DFT results

crystal	symmetry	theory	result
orthorhombic MgZn2Ga	Cmcm, No. 63	r2SCAN	orbital-resolved DOS at EF for Zn 3d (eV⁻¹ per Zn atom) 0.007; orbital-resolved DOS at EF for Ga 4s (eV⁻¹ per Ga atom) 0.033; orbital-resolved DOS at EF for Ga 4p (eV⁻¹ per Ga atom) 0.35
monoclinic CoIr	P2/m, No. 10	r2SCAN	orbital-resolved DOS at EF for Co 3d (eV⁻¹ per Co atom) 0.97; orbital-resolved DOS at EF for Ir 5d (eV⁻¹ per Ir atom) 0.92
tetragonal Ba4BiSbN	I4mm, No. 107	r2SCAN+rVV10	orbital-resolved DOS at EF for Ba 5d (eV⁻¹ per Ba atom) 0.12; orbital-resolved DOS at EF for Bi 6s (eV⁻¹ per Bi atom) 0.002; orbital-resolved DOS at EF for Bi 6p (eV⁻¹ per Bi atom) 1.11; orbital-resolved DOS at EF for Sb 5s (eV⁻¹ per Sb atom) 0.004; orbital-resolved DOS at EF for Sb 5p (eV⁻¹ per Sb atom) 0.87; orbital-resolved DOS at EF for N 2p (eV⁻¹ per N atom) 0.49
tetragonal YFe4Ni8	I4/mmm, No. 139	r2SCAN	orbital-resolved DOS at EF for Y 4d (eV⁻¹ per Y atom) 0.36; orbital-resolved DOS at EF for Fe 3d (eV⁻¹ per Fe atom) 0.71; orbital-resolved DOS at EF for Ni 3d (eV⁻¹ per Ni atom) 0.97
monoclinic Zr2Fe7	C2/m, No. 12	r2SCAN	orbital-resolved DOS at EF for Zr 4d (eV⁻¹ per Zr atom) 0.54; orbital-resolved DOS at EF for Fe 3d (eV⁻¹ per Fe atom) 0.45
ScMg2	C2/m	r2SCAN	orbital-resolved DOS at EF for Sc 3d (eV⁻¹ per Sc atom) 1.03
hexagonal TmPdZn	P-62m, No. 189	r2SCAN	orbital-resolved DOS at EF for Tm 5d (eV⁻¹ per Tm atom) 1.10; orbital-resolved DOS at EF for Pd 4d (eV⁻¹ per Pd atom) 0.15; orbital-resolved DOS at EF for Zn 3d (eV⁻¹ per Zn atom) 0.008
hexagonal LaPtIn	P-62m, No. 189	r2SCAN	orbital-resolved DOS at EF for La 5d (eV⁻¹ per La atom) 0.93; orbital-resolved DOS at EF for La 4f (eV⁻¹ per La atom) 0.14; orbital-resolved DOS at EF for Pt 5d (eV⁻¹ per Pt atom) 0.22; orbital-resolved DOS at EF for In 5s (eV⁻¹ per In atom) 0.039; orbital-resolved DOS at EF for In 5p (eV⁻¹ per In atom) 0.85
YPt2Ge2	P4/nmm	r2SCAN	orbital-resolved DOS at EF for Y 4d (eV⁻¹ per Y atom) 0.72; orbital-resolved DOS at EF for Pt 5d (eV⁻¹ per Pt atom) 0.37; orbital-resolved DOS at EF for Ge 4s (eV⁻¹ per Ge atom) 0.087; orbital-resolved DOS at EF for Ge 4p (eV⁻¹ per Ge atom) 0.34
orthorhombic YSc3Au2	Pmc2_1, No. 26	r2SCAN	orbital-resolved DOS at EF for Y 4d (eV⁻¹ per Y atom) 0.84; orbital-resolved DOS at EF for Sc 3d (eV⁻¹ per Sc atom) 0.68; orbital-resolved DOS at EF for Au 5d (eV⁻¹ per Au atom) 0.052
hexagonal LaPdGe	P-6m2, No. 187	r2SCAN	orbital-resolved DOS at EF for La 5d (eV⁻¹ per La atom) 0.68; orbital-resolved DOS at EF for La 4f (eV⁻¹ per La atom) 0.099; orbital-resolved DOS at EF for Pd 4d (eV⁻¹ per Pd atom) 0.30; orbital-resolved DOS at EF for Ge 4s (eV⁻¹ per Ge atom) 0.016; orbital-resolved DOS at EF for Ge 4p (eV⁻¹ per Ge atom) 0.81
hexagonal Mg3IrPd2In3	P-62m, No. 189	r2SCAN	orbital-resolved DOS at EF for Ir 5d (eV⁻¹ per Ir atom) 0.67; orbital-resolved DOS at EF for Pd 4d (eV⁻¹ per Pd atom) 0.12; orbital-resolved DOS at EF for In 5s (eV⁻¹ per In atom) 0.075; orbital-resolved DOS at EF for In 5p (eV⁻¹ per In atom) 0.41
tetragonal ordered Ba0.5Sr0.5Ga	P4/mmm, No. 123	r2SCAN	orbital-resolved DOS at EF for Ba 5d (eV⁻¹ per Ba atom) 0.41; orbital-resolved DOS at EF for Sr 4d (eV⁻¹ per Sr atom) 0.36; orbital-resolved DOS at EF for Ga 4s (eV⁻¹ per Ga atom) 0.045; orbital-resolved DOS at EF for Ga 4p (eV⁻¹ per Ga atom) 0.59
monoclinic MgNbPd4	C2/m, No. 12	r2SCAN	orbital-resolved DOS at EF for Nb 4d (eV⁻¹ per Nb atom) 1.19; orbital-resolved DOS at EF for Pd 4d (eV⁻¹ per Pd atom) 0.27
rhombohedral ScAg6Zn8	R-3, No. 148	r2SCAN	orbital-resolved DOS at EF for Sc 3d (eV⁻¹ per Sc atom) 0.96; orbital-resolved DOS at EF for Ag 4d (eV⁻¹ per Ag atom) 0.034; orbital-resolved DOS at EF for Zn 3d (eV⁻¹ per Zn atom) 0.005
hexagonal MnCo5	P-62m, No. 189	r2SCAN	orbital-resolved DOS at EF for Mn 3d (eV⁻¹ per Mn atom) 0.49; orbital-resolved DOS at EF for Co 3d (eV⁻¹ per Co atom) 0.63
hexagonal Sc2CrCo3	P6_3/mmc, No. 194	r2SCAN	orbital-resolved DOS at EF for Sc 3d (eV⁻¹ per Sc atom) 0.61; orbital-resolved DOS at EF for Cr 3d (eV⁻¹ per Cr atom) 0.75; orbital-resolved DOS at EF for Co 3d (eV⁻¹ per Co atom) 0.65
orthorhombic Sr3Cu3Zn	Cmcm, No. 63	r2SCAN	orbital-resolved DOS at EF for Sr 4d (eV⁻¹ per Sr atom) 0.55; orbital-resolved DOS at EF for Cu 3d (eV⁻¹ per Cu atom) 0.054; orbital-resolved DOS at EF for Zn 3d (eV⁻¹ per Zn atom) 0.006
cubic Mg6Ni16Si7	Fm-3m, No. 225	r2SCAN	orbital-resolved DOS at EF for Ni 3d (eV⁻¹ per Ni atom) 0.70; orbital-resolved DOS at EF for Si 3p (eV⁻¹ per Si atom) 0.43
tetragonal Pt3CuBe2	P4/mmm, No. 123	r2SCAN	orbital-resolved DOS at EF for Pt 5d (eV⁻¹ per Pt atom) 0.26; orbital-resolved DOS at EF for Cu 3d (eV⁻¹ per Cu atom) 0.17
orthorhombic Y4PtCu3	Pmm2, No. 25	r2SCAN	orbital-resolved DOS at EF for Y 4d (eV⁻¹ per Y atom) 0.95; orbital-resolved DOS at EF for Pt 5d (eV⁻¹ per Pt atom) 0.099; orbital-resolved DOS at EF for Cu 3d (eV⁻¹ per Cu atom) 0.065
orthorhombic Sc2Au3In5	Cmc2_1, No. 36	r2SCAN	orbital-resolved DOS at EF for Sc 3d (eV⁻¹ per Sc atom) 0.74; orbital-resolved DOS at EF for Au 5d (eV⁻¹ per Au atom) 0.050; orbital-resolved DOS at EF for In 5s (eV⁻¹ per In atom) 0.037; orbital-resolved DOS at EF for In 5p (eV⁻¹ per In atom) 0.21
Ta6NbRu5	Immm	r2SCAN	orbital-resolved DOS at EF for Ta 5d (eV⁻¹ per Ta atom) 0.67; orbital-resolved DOS at EF for Nb 4d (eV⁻¹ per Nb atom) 0.25; orbital-resolved DOS at EF for Ru 4d (eV⁻¹ per Ru atom) 0.66
tetragonal Sc4RhPt3	P4/mmm, No. 123	r2SCAN	orbital-resolved DOS at EF for Sc 3d (eV⁻¹ per Sc atom) 0.43; orbital-resolved DOS at EF for Rh 4d (eV⁻¹ per Rh atom) 0.47; orbital-resolved DOS at EF for Pt 5d (eV⁻¹ per Pt atom) 0.26
rhombohedral silver bismuthate	R-3, No. 148	r2SCAN	orbital-resolved DOS at EF for Ag 4d (eV⁻¹ per Ag atom) 0.43; orbital-resolved DOS at EF for Bi 6s (eV⁻¹ per Bi atom) 0.002; orbital-resolved DOS at EF for Bi 6p (eV⁻¹ per Bi atom) 0.003; orbital-resolved DOS at EF for O 2p (eV⁻¹ per O atom) 0.10
rhombohedral Y4C2Te	R-3m, No. 166	r2SCAN+rVV10	orbital-resolved DOS at EF for Y 4d (eV⁻¹ per Y atom) 0.60; orbital-resolved DOS at EF for C 2p (eV⁻¹ per C atom) 0.075; orbital-resolved DOS at EF for Te 5s (eV⁻¹ per Te atom) 0.001; orbital-resolved DOS at EF for Te 5p (eV⁻¹ per Te atom) 0.058
triclinic Sc10B2Cl15	P-1, No. 2	r2SCAN	orbital-resolved DOS at EF for Sc 3d (eV⁻¹ per Sc atom) 0.86; orbital-resolved DOS at EF for B 2p (eV⁻¹ per B atom) 0.016; orbital-resolved DOS at EF for Cl 3p (eV⁻¹ per Cl atom) 0.025
orthorhombic ordered SrMg2.5Zn1.5	Cmc2_1, No. 36	r2SCAN	orbital-resolved DOS at EF for Sr 4d (eV⁻¹ per Sr atom) 1.13; orbital-resolved DOS at EF for Zn 3d (eV⁻¹ per Zn atom) 0.005
orthorhombic SrMg2	Imma, No. 74	r2SCAN	orbital-resolved DOS at EF for Sr 4d (eV⁻¹ per Sr atom) 0.92
tetragonal Ca2Pt4AgGe3	P-4m2, No. 115	r2SCAN	orbital-resolved DOS at EF for Ca 3d (eV⁻¹ per Ca atom) 0.29; orbital-resolved DOS at EF for Pt 5d (eV⁻¹ per Pt atom) 0.45; orbital-resolved DOS at EF for Ag 4d (eV⁻¹ per Ag atom) 0.072; orbital-resolved DOS at EF for Ge 4s (eV⁻¹ per Ge atom) 0.047; orbital-resolved DOS at EF for Ge 4p (eV⁻¹ per Ge atom) 0.55
tetragonal NiPtAu	I4mm, No. 107	r2SCAN	orbital-resolved DOS at EF for Ni 3d (eV⁻¹ per Ni atom) 1.22; orbital-resolved DOS at EF for Pt 5d (eV⁻¹ per Pt atom) 0.68; orbital-resolved DOS at EF for Au 5d (eV⁻¹ per Au atom) 0.15
Rb2AcF6	Immm	r2SCAN	orbital-resolved DOS at EF for Ac 6d (eV⁻¹ per Ac atom) 0.002; orbital-resolved DOS at EF for Ac 5f (eV⁻¹ per Ac atom) 0.095; orbital-resolved DOS at EF for F 2p (eV⁻¹ per F atom) 1.26